First-principles data

Formula, Space group, Functional, Interband ε2 (3 eV), Interband ε2 (5 eV)
ZrPdPt₄, "Cmcm, no. 63", r²SCAN, 21, 8.7